- monoclinic zirconium dioxide (P2_1/c), niobium atom occupying a zirconium lattice site adjacent to interstitial hydrogen (Nb_Zr–H_i), in its lowest form at each charge: HSE (remark: not checked against measurements) (0/-1) defect level above the top of the valence band 4.24 eV, pressure coefficient of the energy separation from the VBM up to the (0/-1) level 16 meV/GPa, d[EC − ε(0/-1)]/dP -19 meV/GPa
- Al2SbAs (P-4m2), titanium atom occupying an aluminum lattice site (TiAl), an ordered alloy: r²SCAN+rVV10 with HSE06 band edges (remark: spin-orbit coupling matters here, and is left out; less sure for a partly filled d or f shell; a charge may not be stable; this method missed its lab check) (0/-1) defect level above the top of the valence band 1.33 eV, (0/-1) defect level below the bottom of the conduction band 0.00 eV
- diamond cubic silicon (Fd-3m), cadmium substitutional (CdSi), net spin 1 μB at charge -1 and 0 μB at charge -2: DD-r²SCAN (-1/-2) defect level above the top of the valence band 0.81 eV, (-1/-2) defect level below the bottom of the conduction band 0.34 eV [measured: Si (Fd-3m): defect level above the valence band 0.55 eV (for Cd, double acceptor, (0/-), substitutional), defect level below the conduction band 430 meV (single crystal, for Cd, double acceptor, -/2- level, substitutional, assuming temperature-independent capture cross section, DLTS)]
- interstitial Ag in amorphous GeSe2, mean over cells' lowest sites: DD-PBE0 on r²SCAN geometries (remark: not checked against measurements; a learned potential made the glass; the guest binds to a flaw of the glass in some cells; a charge between them is left out, as it didn't stay on the guest) (+1/-1) defect level above the top of the valence band 0.91 eV
- Al7BN8 (Cm), interstitial molybdenum (Mo_i), an ordered alloy: DD-RSH-CAM (remark: a lower state may be missing; less sure for a partly filled d or f shell; this method missed its lab check) (+3/+2) defect level above the top of the valence band 1.86 eV, (+3/+2) defect level below the bottom of the conduction band 4.03 eV, (+2/+1) defect level above the top of the valence band 2.24 eV, (+2/+1) defect level below the bottom of the conduction band 3.65 eV, (+1/0) defect level above the top of the valence band 2.91 eV, (+1/0) defect level below the bottom of the conduction band 2.98 eV
- Ga3AlP4 (P-43m), iridium atom occupying a gallium lattice site (IrGa), an ordered alloy: r²SCAN with HSE06 band edges (remark: spin-orbit coupling matters here, and is left out; less sure for a partly filled d or f shell; a charge may not be stable) (-1/-2) defect level above the top of the valence band 2.10 eV, (-1/-2) defect level below the bottom of the conduction band 0.19 eV
- wurtzite zinc(II) oxide, nitrogen atom occupying an oxygen lattice site adjacent to a zinc vacancy (NO–VZn), net spin 2 μB at charge +1 and 1 μB at charge 0, in a metastable form at charge +1: DD-r²SCAN (remark: one charge is never the lowest (negative U)) (+1/0) defect level above the top of the valence band 2.38 eV, (+1/0) defect level below the bottom of the conduction band 0.97 eV
- cubic yttria, hafnium atom occupying an yttrium lattice site adjacent to an oxygen vacancy (HfY–VO), in its lowest form at each charge: r²SCAN (remark: not checked against measurements) (+1/0) defect level above the top of the valence band 4.23 eV, pressure coefficient of the energy separation from the VBM up to the (+1/0) level 10 meV/GPa, d[EC − ε(+1/0)]/dP 17 meV/GPa
- wurtzite GaN (P63mc), In on Ga's site next to interstitial Ga, in its lowest form at each charge: HSE (remark: not checked against measurements) (+3/+1) defect level above the top of the valence band 2.06 eV, pressure coefficient of the energy separation from the VBM up to the (+3/+1) level 14 meV/GPa, d[EC − ε(+3/+1)]/dP 24 meV/GPa
- rock-salt magnesia, nitrogen atom occupying an oxygen lattice site (NO), net spin 0 μB at charge +3 and 1 μB at charge +2: HSE (remark: it has rearranged away from the named sites; one charge is never the lowest (negative U)) (+3/+2) defect level above the top of the valence band 0.45 eV, (+3/+2) defect level below the bottom of the conduction band 6.09 eV
- zirconium orthosilicate (I4_1/amd), interstitial arsenic (As_i): HSE (remark: a lower state may be missing; an unsure finite-size correction; the host's gap may be too narrow; the guest may have taken a host atom's site; this method missed its lab check) (+5/+3) defect level above the top of the valence band 1.88 eV, (+5/+3) defect level below the bottom of the conduction band 4.58 eV
- diamond (carbon), palladium substitutional (PdC), in its lowest form at each charge: HSE (remark: the spin is unsure) (0/-1) defect level above the top of the valence band 3.48 eV, pressure coefficient of the energy separation from the VBM up to the (0/-1) level 4 meV/GPa, d[EC − ε(0/-1)]/dP 1 meV/GPa
- α-Al2O3 (R-3c), Mg on Al's site next to N on O's site, in its lowest form at each charge: r²SCAN (remark: not checked against measurements) (+1/0) defect level above the top of the valence band 0.58 eV, pressure coefficient of the energy separation from the VBM up to the (+1/0) level -9 meV/GPa, d[EC − ε(+1/0)]/dP 59 meV/GPa
- luzonite-type Ga3AlAs4, vanadium atom occupying an aluminum lattice site, an ordered alloy: HSE (remark: less sure for a partly filled d or f shell; this method missed its lab check) (0/-1) defect level above the top of the valence band 1.36 eV, (0/-1) defect level below the bottom of the conduction band 0.31 eV
- Ge4Se3S (P-1), lithium atom occupying a germanium lattice site (LiGe), an ordered alloy, on the 2i site with 1 S + 2 Se neighbours at a mean 2.53 Å: DD-RSH-CAM + a hydrogenic model with r²SCAN's band mass (remark: this method missed its lab check) (0/-1) defect level above the top of the valence band 0.04 eV, (0/-1) defect level below the bottom of the conduction band 1.37 eV
- rhombohedral antimony(III) telluride, potassium atom occupying an antimony lattice site (KSb): DD-RSH-CAM + a hydrogenic model with r²SCAN's band mass (remark: an unsure finite-size correction; spin-orbit coupling matters here, and is left out; this method missed its lab check) (0/-1) defect level above the top of the valence band 0.00 eV, (0/-1) defect level below the bottom of the conduction band 0.28 eV, (-1/-2) defect level above the top of the valence band 0.00 eV, (-1/-2) defect level below the bottom of the conduction band 0.28 eV
- hexagonal La2O3 (P-3m1), Ge on La's site next to interstitial O, in its lowest form at each charge: HSE (remark: the pair may not be bound; not checked against measurements) (+1/-1) defect level above the top of the valence band 1.69 eV, pressure coefficient of the energy separation from the VBM up to the (+1/-1) level 25 meV/GPa, d[EC − ε(+1/-1)]/dP -20 meV/GPa
- Bi substitutional at the Mo site of freestanding single-layer 2H-MoTe2: r²SCAN+rVV10 with spin–orbit coupling (remark: such values missed their lab check) (-1/-2) defect level above the top of the valence band 1.28 eV, (-1/-2) defect level below the bottom of the conduction band -0.25 eV, defect level ε(-1/-2) with respect to the vacuum level -3.66 eV
- 2H-aluminum nitride, calcium atom occupying an aluminum lattice site adjacent to a silicon atom occupying an aluminum lattice site (CaAl–SiAl), in its lowest form at each charge: HSE (remark: not checked against measurements) (+1/0) defect level above the top of the valence band 0.67 eV, pressure coefficient of the energy separation from the VBM up to the (+1/0) level 1 meV/GPa, d[EC − ε(+1/0)]/dP 42 meV/GPa
- monoclinic hafnia (P2_1/c), sulfur atom occupying an oxygen lattice site adjacent to an yttrium atom occupying a hafnium lattice site (SO–YHf), in its lowest form at each charge: r²SCAN (remark: not checked against measurements) (+1/-1) defect level above the top of the valence band 1.46 eV, pressure coefficient of the energy separation from the VBM up to the (+1/-1) level -25 meV/GPa, d[EC − ε(+1/-1)]/dP 30 meV/GPa
- diamond-cubic germanium, platinum substitutional (PtGe), in its lowest form at each charge: r²SCAN (remark: the spin is unsure) (0/-1) defect level above the top of the valence band 0.37 eV, pressure coefficient of the energy separation from the VBM up to the (0/-1) level 8 meV/GPa, d[EC − ε(0/-1)]/dP 38 meV/GPa [measured: Ge (Fd-3m): defect level above the valence band 0.67 eV (for Pt, acceptor)]
- zinc-blende GaP (F-43m), interstitial Pt: DD-RSH-CAM (remark: a lower state may be missing; spin-orbit coupling matters here, and is left out; less sure for a partly filled d or f shell; this method missed its lab check) (+1/0) defect level above the top of the valence band 0.41 eV, (+1/0) defect level below the bottom of the conduction band 1.90 eV
- O_i in amorphous In2O3, at a site where it rests at charge 0 as a peroxide ion, with O bonded to In at 2.17 Å, In at 2.46 Å, In at 2.46 Å, and O bonded to In at 2.12 Å, In at 2.22 Å: HSE (remark: a learned potential made the glass; not checked against measurements, and a related check on crystals missed; one site in one model; may include the glass's own relaxation; includes a lasting rearrangement of the glass) (0/-2) defect level above the top of the valence band 1.32 eV
- ferroelectric LiTaO3 (R3c), Co on Li's site: HSE (remark: not converged with the cell's size; less sure for a partly filled d or f shell; an unsure finite-size correction; the carriers may be the host's own; a charge may not be stable; the host's gap is unsure; this method missed its lab check) (+6/+4) defect level above the top of the valence band 0.36 eV, (+6/+4) defect level below the bottom of the conduction band 5.06 eV
- Mg3CdTe4 (P-43m), carbon atom occupying a magnesium lattice site (CMg), an ordered alloy: G₀W₀@r²SCAN + r²SCAN+rVV10 relaxation energies (remark: spin-orbit coupling matters here, and is left out; the host's gap may be too narrow; not converged with the cell's size; not checked against measurements) (+2/+1) defect level above the top of the valence band 0.94 eV, (+1/0) defect level above the top of the valence band 1.30 eV
- BiSbTe3 (P2/m), interstitial nickel (Ni_i), an ordered alloy: HSE (remark: an unsure finite-size correction; a lower state may be missing; spin-orbit coupling matters here, and is left out; less sure for a partly filled d or f shell; a charge may not be stable; this method missed its lab check) (+2/+1) defect level above the top of the valence band 0.27 eV, (+2/+1) defect level below the bottom of the conduction band 0.37 eV, (+1/0) defect level above the top of the valence band 0.48 eV, (+1/0) defect level below the bottom of the conduction band 0.16 eV
- rutile stannic oxide (P4_2/mnm), osmium atom occupying a tin lattice site (OsSn), net spin 1 μB at charge +3 and 0 μB at charge +2: r²SCAN (remark: one charge would lose its carrier to a band; this method missed its lab check) (+3/+2) defect level above the top of the valence band -0.40 eV, (+3/+2) defect level below the bottom of the conduction band 2.18 eV
- 4H-silicon carbide, carbon self-interstitial adjacent to interstitial oxygen (C_i–O_i), net spin 0 μB at charge 0 and 1 μB at charge -1, in a metastable form at charge 0: HISS (remark: this method missed its lab check) (0/-1) defect level above the top of the valence band 2.08 eV, (0/-1) defect level below the bottom of the conduction band 1.60 eV
- alpha-quartz silicon dioxide (P3_221), carbon atom occupying a silicon lattice site adjacent to an oxygen vacancy (CSi–VO), net spin 1 μB at charge +1 and 0 μB at charge 0, in a metastable form at charge 0: r²SCAN (remark: one charge is never the lowest (negative U); this method missed its lab check) (+1/0) defect level above the top of the valence band 2.57 eV, (+1/0) defect level below the bottom of the conduction band 4.04 eV
- NO_S substitutional complex in monolayer 1T-SnS2 without substrate: dielectric-dependent range-separated hybrid r²SCAN (remark: such values missed their lab check) (0/-1) defect level above the top of the valence band 2.31 eV, (0/-1) defect level below the bottom of the conduction band 1.27 eV, defect level ε(0/-1) with respect to the vacuum level -5.72 eV
- ScAl7N8 (Cm), Br on N's site, an ordered alloy, on the 2a site with 4 Al neighbours at a mean 1.94 Å: HSE (remark: the host's gap may be too narrow) (+2/0) defect level above the top of the valence band 5.00 eV, (+2/0) defect level below the bottom of the conduction band 0.34 eV
- MgZnSe2 (P-4m2), aluminum atom occupying a zinc lattice site (AlZn), an ordered alloy: DD-RSH-CAM + a hydrogenic model with r²SCAN's band mass (remark: this method missed its lab check) (+1/0) defect level above the top of the valence band 3.71 eV, (+1/0) defect level below the bottom of the conduction band 0.04 eV